Relaxed structures from a DFT study of an N vacancy near the interface of Al2SiO5 on GaN(0001)

They can include metastable forms and reference structures, such as a clean host or a free molecule. Learned potentials proposed many of the starting structures, and made any amorphous part.

A periodic cell (Al60Ga150H8N149O152Si30, charge -1), relaxed in HSE06:
549
Lattice="11.037 11.47 0 -11.92 11.47 0 0.5053 -0.5656 23.5528" pbc="T T T"
N -8.343 12.372 0.015
N 3.139 12.38 0.047
N 0.447 1.644 0.057
N 2.662 3.931 0.055
N -3.407 5.541 0.088
N -1.191 7.836 0.085
N -4.241 8.589 0.06
N 7.214 8.567 0.082
N -10.498 10.121 0.052
N 0.992 10.12 0.065
N 9.36 10.849 0.089
N -2.099 10.858 0.089
N 0.021 13.122 0.076
N 2.243 15.426 0.108
N -3.872 17.014 0.103
N -1.652 19.3 0.084
Ga -3.464 12.183 0.5
Ga 8.008 12.183 0.508
Ga -6.543 12.938 0.477
Ga 4.937 12.954 0.506
Ga -4.361 15.189 0.546
Ga -7.432 15.931 0.517
Ga 3.186 18.993 0.546
Ga 1.417 5.281 0.631
Ga -1.606 5.996 0.628
Ga -4.788 6.811 0.636
Ga 3.649 7.494 0.588
Ga -5.633 9.817 0.568
Ga 5.841 9.815 0.59
Ga -8.672 10.54 0.597
Ga 2.817 10.538 0.617
Ga 7.126 15.193 0.556
Ga 4.059 15.976 0.593
Ga 0.963 16.76 0.648
Ga -2.077 17.464 0.645
Ga -0.799 2.992 0.652
Ga 0.598 8.31 0.682
Ga -2.54 9.069 0.738
Ga -0.333 11.367 0.734
Ga -9.691 13.637 0.674
Ga 1.796 13.65 0.706
Ga -1.242 14.462 0.661
Ga -5.273 18.261 0.688
Ga 0.13 19.788 0.671
Ga -3.005 20.531 0.745
Ga -0.793 22.833 0.723
N -7.441 15.824 2.428
N -3.883 3.736 2.523
N -5.628 9.854 2.53
N 5.845 9.882 2.542
N -3.448 12.148 2.482
N 8.025 12.157 2.487
N -6.524 12.859 2.451
N 4.951 12.915 2.486
N -4.33 15.2 2.51
N 3.166 19.018 2.539
N -0.79 2.975 2.596
N 1.434 5.289 2.578
N -1.648 6.034 2.581
N -4.757 6.798 2.59
N 3.667 7.507 2.587
N 0.591 8.312 2.615
N -8.73 10.592 2.555
N 2.765 10.604 2.569
N -0.341 11.369 2.648
N -9.65 13.615 2.592
N 1.846 13.655 2.627
N -1.238 14.443 2.603
N 4.06 15.963 2.562
N 0.966 16.759 2.596
N -2.135 17.5 2.6
N -5.276 18.249 2.646
N 0.104 19.789 2.601
N -0.804 22.828 2.637
N -2.52 9.088 2.652
N -2.996 20.554 2.653
Ga -6.093 14.645 3.126
Ga 0.517 1.681 3.249
Ga -2.568 2.466 3.18
Ga 2.735 3.951 3.16
Ga -0.322 4.764 3.219
Ga -3.427 5.52 3.189
Ga -6.536 6.282 3.178
Ga -1.18 7.808 3.245
Ga -4.314 8.579 3.212
Ga 7.127 8.572 3.235
Ga -7.4 9.326 3.178
Ga 4.09 9.315 3.204
Ga -10.486 10.103 3.239
Ga -2.125 10.892 3.232
Ga 9.335 10.883 3.236
Ga -5.203 11.632 3.166
Ga 6.27 11.656 3.182
Ga -8.281 12.373 3.182
Ga 3.203 12.386 3.209
Ga -3.023 13.936 3.179
Ga 5.388 14.697 3.17
Ga 2.297 15.464 3.203
Ga -0.805 16.236 3.229
Ga -3.933 16.997 3.231
Ga 1.432 18.526 3.241
Ga -1.667 19.278 3.249
Ga 4.888 6.072 3.31
Ga 1.935 7.042 3.277
Ga 1.015 10.105 3.252
Ga 0.081 13.166 3.261
N -2.542 2.486 5.135
N 2.71 3.946 5.115
N -3.416 5.534 5.146
N -6.528 6.296 5.136
N -7.4 9.343 5.142
N 4.082 9.448 5.148
N -5.194 11.633 5.126
N 6.29 11.702 5.14
N -8.29 12.381 5.14
N -3.01 13.952 5.133
N -6.075 14.641 5.08
N 5.393 14.723 5.129
N 0.536 1.691 5.192
N -0.307 4.78 5.162
N 2.023 7.074 5.22
N -1.159 7.833 5.19
N -4.301 8.588 5.162
N 7.187 8.68 5.168
N -10.492 10.117 5.186
N 0.998 10.131 5.197
N -2.111 10.898 5.175
N 9.374 10.913 5.178
N 3.186 12.437 5.165
N 0.088 13.176 5.205
N 2.286 15.479 5.161
N -0.821 16.251 5.173
N -4.001 17.067 5.186
N 1.423 18.536 5.184
N -1.661 19.306 5.192
Ga 4.531 4.594 5.496
Ga 0.1 -0.083 5.83
Ga 2.317 2.199 5.796
Ga -0.771 2.995 5.781
Ga -3.874 3.749 5.767
Ga 1.486 5.289 5.782
Ga -1.638 6.045 5.777
Ga -4.762 6.801 5.769
Ga 6.474 6.972 5.85
Ga -7.837 7.567 5.796
Ga 0.64 8.331 5.832
Ga -2.526 9.099 5.793
Ga 8.933 9.124 5.807
Ga -5.638 9.858 5.785
Ga 5.841 9.919 5.797
Ga -8.721 10.611 5.811
Ga 2.758 10.651 5.831
Ga -0.343 11.383 5.834
Ga -3.443 12.171 5.787
Ga 8.053 12.183 5.798
Ga -6.531 12.911 5.763
Ga 4.95 12.95 5.785
Ga 1.861 13.698 5.815
Ga -1.25 14.458 5.789
Ga -4.359 15.238 5.753
Ga 4.061 15.991 5.773
Ga 0.961 16.753 5.796
Ga -2.183 17.529 5.783
Ga 0.105 19.811 5.83
Ga 3.922 7.616 5.868
N 4.52 4.576 7.589
N -0.773 2.993 7.733
N -3.874 3.748 7.722
N 1.445 5.294 7.733
N -1.64 6.05 7.721
N -4.771 6.806 7.72
N -7.834 7.571 7.742
N -2.543 9.103 7.747
N -5.65 9.877 7.739
N -3.424 12.167 7.737
N 8.062 12.18 7.749
N -6.539 12.944 7.712
N 4.942 12.954 7.735
N -1.228 14.457 7.74
N -4.319 15.219 7.71
N 4.059 15.995 7.727
N 0.988 16.757 7.744
N -2.092 17.523 7.724
N 0.098 -0.079 7.796
N 2.317 2.217 7.767
N 6.729 6.835 7.803
N 3.639 7.609 7.817
N 0.576 8.372 7.785
N 8.939 9.12 7.764
N 5.833 9.901 7.762
N -8.728 10.621 7.778
N 2.75 10.643 7.799
N -0.351 11.386 7.799
N 1.86 13.692 7.786
N 0.126 19.838 7.782
Ga 2.792 4.035 8.324
Ga -0.308 4.774 8.345
Ga -3.418 5.547 8.304
Ga -5.206 11.681 8.332
Ga -6.118 14.762 8.292
Ga -0.776 16.243 8.35
Ga -3.871 17.02 8.305
Ga 0.537 1.716 8.381
Ga -2.533 2.494 8.37
Ga -6.532 6.293 8.397
Ga 4.948 6.306 8.394
Ga 1.899 7.075 8.391
Ga -1.193 7.837 8.355
Ga -4.319 8.591 8.354
Ga 7.164 8.617 8.393
Ga -7.406 9.337 8.419
Ga -2.129 10.88 8.416
Ga 9.358 10.891 8.425
Ga 6.281 11.692 8.354
Ga -8.276 12.403 8.392
Ga 3.2 12.416 8.415
Ga 0.078 13.18 8.391
Ga -2.995 13.958 8.361
Ga 5.383 14.736 8.362
Ga 2.307 15.49 8.389
Ga 1.445 18.539 8.385
Ga -1.649 19.307 8.363
Ga 4.077 9.363 8.455
Ga -10.485 10.148 8.465
Ga 0.997 10.151 8.473
N -3.399 5.561 10.231
N -3.84 17.023 10.238
N 0.512 1.709 10.348
N -2.521 2.511 10.333
N 2.755 4.02 10.319
N -0.303 4.768 10.3
N 1.895 7.066 10.33
N -1.166 7.825 10.296
N -4.334 8.581 10.295
N 7.151 8.598 10.338
N -5.209 11.709 10.258
N 6.276 11.721 10.28
N -2.973 13.972 10.326
N -6.114 14.757 10.263
N 5.377 14.754 10.311
N -0.751 16.235 10.304
N 1.455 18.536 10.319
N -1.61 19.292 10.3
N -6.536 6.272 10.357
N 4.941 6.268 10.364
N -7.406 9.309 10.373
N 4.079 9.326 10.409
N -2.169 10.871 10.398
N 9.317 10.881 10.405
N -8.278 12.396 10.364
N 3.201 12.407 10.387
N 0.063 13.176 10.358
N 2.3 15.489 10.36
N -10.497 10.182 10.482
N 0.981 10.185 10.492
Ga -1.638 6.051 10.841
Ga -4.331 15.273 10.83
Ga -2.089 17.519 10.845
Ga 2.298 2.226 10.859
Ga -3.875 3.809 10.85
Ga 1.445 5.309 10.939
Ga -4.755 6.79 10.88
Ga 6.723 6.789 10.874
Ga 0.587 8.334 10.944
Ga -5.633 9.898 10.887
Ga 5.85 9.911 10.924
Ga -3.481 12.198 10.948
Ga -6.515 12.962 10.902
Ga 4.966 12.958 10.941
Ga 1.846 13.691 10.887
Ga 0.141 19.805 10.94
Ga 0.016 -0.045 11.037
Ga -0.768 3.022 10.966
Ga 4.502 4.519 11.025
Ga -2.565 9.03 10.99
Ga 8.924 9.04 11.008
Ga -0.434 11.42 11.04
Ga 8.007 12.208 10.961
Ga -1.224 14.488 10.967
Ga 4.058 15.991 11.039
Ga 0.989 16.783 10.951
Ga -7.84 7.534 11.103
Ga 3.642 7.534 11.106
Ga -8.66 10.607 11.099
Ga 2.816 10.613 11.12
H -2.452 8.669 12.477
H -2.83 20.168 12.494
O -5.473 10.345 12.603
O 5.995 10.396 12.632
O 2.24 2.106 12.727
O -3.903 3.843 12.7
O -1.679 5.68 12.689
O -4.624 6.418 12.668
O -4.352 15.307 12.684
O -2.123 17.151 12.692
O -5.067 17.886 12.665
O 1.19 5.464 12.849
O 0.963 8.198 12.758
O -3.577 12.566 12.82
O 7.913 12.579 12.833
O -6.464 13.308 12.769
O 5.016 13.311 12.804
O 1.794 13.571 12.751
O 0.51 19.664 12.753
O -0.387 0.393 12.893
O -0.365 3.171 12.876
O 4.157 4.172 12.902
O 3.564 7.091 12.889
O -8.188 10.462 12.872
O 3.288 10.494 12.893
O -0.837 11.86 12.895
O -0.812 14.639 12.878
O 3.716 15.646 12.912
O 0.743 16.935 12.854
O 3.118 18.558 12.881
Al -4.811 13.744 13.397
Al 6.675 13.75 13.417
Al 0.626 1.791 13.5
Al -0.331 4.845 13.476
Al -3.276 5.441 13.493
Al 0.172 13.258 13.511
Al -0.78 16.313 13.477
Al -3.725 16.906 13.485
Al -8.051 13.725 13.581
Al 3.425 13.724 13.604
Al 2.152 6.665 13.779
Al 1.712 18.132 13.782
Al -2.419 11.67 13.873
Al 9.07 11.672 13.877
O -3.335 10.106 13.996
O 8.147 10.109 13.996
Si -5.02 10.084 14.085
Si 6.463 10.095 14.103
Si 0.557 8.829 14.187
Si 0.113 20.296 14.184
Al -5.111 7.051 14.269
Al 6.363 7.05 14.263
Si 4.276 4.776 14.432
O -10.138 10.207 14.446
Si -8.608 10.813 14.368
Si 2.868 10.823 14.392
Si 3.841 16.248 14.439
O -0.979 8.901 14.471
O 1.342 10.208 14.46
O -1.418 20.364 14.492
O -3.339 7.049 14.604
O -5.521 8.654 14.614
O 5.96 8.657 14.605
O -8.456 12.382 14.633
O -3.784 18.515 14.603
O 3.01 12.393 14.67
O 5.556 5.614 14.824
Al -2.638 8.649 14.835
Al 8.836 8.645 14.835
O 5.122 17.085 14.829
O -2.722 4.495 14.872
O -3.161 15.96 14.862
O 2.95 5.515 15.092
O 1.154 7.541 15.075
O -4.814 13.875 15.07
O 6.676 13.875 15.092
O -7.824 14.731 15.118
O 3.661 14.738 15.131
O 2.516 16.991 15.095
O 0.717 19.012 15.072
O 0.792 1.716 15.173
O -5.436 11.184 15.157
O 6.059 11.182 15.193
O 0.338 13.182 15.184
O -0.283 5.255 15.255
O -0.724 16.724 15.254
O -2.204 12.234 15.454
O 9.287 12.23 15.461
O -7.921 10.293 15.826
O 3.561 10.3 15.845
Si -1.708 4.763 16.02
Si -2.152 16.232 16.013
Al 0.107 6.758 16.432
O -2.857 9.25 16.404
O 8.601 9.247 16.401
Al -0.336 18.228 16.426
Al 1.074 0.835 16.566
Al -6.301 11.091 16.64
Al 0.638 12.296 16.57
Si -5.242 13.901 16.567
Si 6.235 13.904 16.586
Al 5.178 11.098 16.665
Al -8.275 13.862 16.718
Al 3.193 13.869 16.731
O -1.374 3.374 16.842
O -6.606 12.981 16.826
O 4.869 12.988 16.841
O -1.81 14.839 16.826
O -10.699 10.589 16.881
O 0.786 10.584 16.889
O 1.335 14.982 16.939
O -2.217 17.581 16.948
O 1.759 3.517 16.954
Al 2.778 5.037 16.958
O -1.774 6.113 16.954
Al -2.422 12.842 17.001
Al 9.045 12.819 17.011
Al 2.342 16.513 16.957
O -5.323 15.346 17.22
O 6.157 15.35 17.239
O -9.22 12.455 17.288
O 2.256 12.457 17.309
O 1.47 6.184 17.417
O -0.306 8.159 17.393
Al -8.816 10.641 17.376
Al 2.665 10.643 17.396
O 1.028 17.653 17.412
O -0.749 19.628 17.388
O -4.14 13.072 17.517
O 7.333 13.071 17.539
Al 0.227 3.245 17.686
O 4.002 3.867 17.735
O 3.892 6.588 17.695
O 6.717 6.757 17.749
Al -0.203 14.712 17.667
O 3.56 15.348 17.745
O 3.451 18.07 17.698
O -4.766 6.763 17.751
Si -3.326 9.699 17.823
Si 8.148 9.692 17.826
O -4.939 10.126 17.761
O 6.538 10.127 17.784
O -0.173 1.389 17.869
O -0.609 12.859 17.863
Si 0.408 9.425 17.974
Si -0.037 20.897 17.965
Al -3.043 6.724 18.226
O -9.445 9.052 18.184
O 2.037 9.051 18.194
O -7.26 10.794 18.2
O 4.219 10.799 18.222
O -2.548 11.186 18.23
O 8.931 11.182 18.225
Al -3.481 18.189 18.227
Si -6.159 6.883 18.531
Si 5.321 6.873 18.526
Al 2.422 7.316 18.457
Al 1.973 18.788 18.452
Al -6.369 15.528 18.593
Al 5.106 15.536 18.606
O -3.022 8.436 18.799
O 8.463 8.431 18.799
O -0.169 4.093 19.145
O -0.596 15.564 19.122
Al -6.035 10.047 19.211
Al 5.438 10.03 19.225
O -0.222 10.203 19.204
Al -1.164 11.624 19.243
Al 10.31 11.618 19.244
O -0.668 21.668 19.199
O -2.643 5.303 19.27
O -6.51 8.292 19.27
O 4.965 8.282 19.257
O -3.07 16.766 19.263
O -2.32 2.535 19.449
Al -4.364 13.181 19.383
Al 7.092 13.188 19.407
O -2.737 13.999 19.415
O 5.37 5.559 19.548
O -5.714 14.262 19.63
Si -2.139 15.54 19.639
O 4.926 17.042 19.558
Si -1.715 4.077 19.655
O 5.743 14.27 19.651
O -4.827 11.532 19.972
O 6.661 11.536 20.001
O 2.06 6.956 20.059
O 1.623 18.416 20.053
O -0.804 0.89 20.897
O -1.227 12.364 20.899
O -6.136 10.005 21.074
O 5.345 9.99 21.084
O 1.402 2.552 21.3
O -1.352 3.804 21.283
O 2.306 4.716 21.306
O -2.087 7.292 21.325
O -3.448 9.82 21.341
O -10.191 11.078 21.314
O 1.304 11.082 21.33
O -4.231 13.443 21.313
O 7.221 13.459 21.349
O 0.973 14.029 21.337
O -1.777 15.265 21.269
O 1.873 16.187 21.332
O -2.542 18.749 21.328
O -5.135 7.481 21.363
O 6.337 7.473 21.362
O -8.567 9.024 21.381
O 2.924 9.023 21.394
O 8.022 9.805 21.37
O -7.314 14.112 21.389
O 4.16 14.09 21.431
Al -2.045 2.136 21.54
Al -5.827 5.864 21.523
Al 5.656 5.85 21.522
O 0.29 6.022 21.492
Si 2.407 6.344 21.504
O 4.041 6.659 21.501
Al -6.882 8.425 21.547
O 0.228 8.641 21.475
Si -4.727 10.772 21.475
Si 6.748 10.763 21.494
Al -2.471 13.602 21.539
Si -5.671 14.392 21.491
Si 5.792 14.4 21.526
O -5.218 15.936 21.487
O 6.24 15.943 21.508
O -0.149 17.491 21.493
Si 1.957 17.818 21.507
O 3.595 18.14 21.515
O -0.225 20.102 21.471
Al 0.457 4.224 21.593
Al 4.6 8.41 21.575
Al 0.018 15.695 21.613
Al -3.554 8.113 21.718
Al 7.912 8.095 21.742
Al 0.818 0.977 21.759
Al 3.033 3.193 21.771
Si -9.974 9.575 21.834
Si 1.518 9.577 21.846
Al 0.39 12.448 21.773
Al 2.601 14.671 21.817
Si -0.603 7.309 21.884
Si -1.058 18.77 21.884
H -2.938 4.991 22.623
H -1.584 10.21 22.625
H 9.865 10.201 22.626
H -7.894 11.795 22.55
H 3.589 11.813 22.582
H -3.421 16.486 22.638
N -4.74 11.105 23.244
N 6.727 11.111 23.261
N -2.02 1.92 23.435
N 2.319 6.505 23.383
N -2.455 13.39 23.431
N -5.599 14.122 23.371
N 5.867 14.151 23.427
N 1.863 17.984 23.384
N 0.203 4.159 23.524
N -6.012 5.706 23.543
N 5.459 5.68 23.519
N -6.854 8.726 23.504
N 4.623 8.709 23.529
N -0.247 15.635 23.54
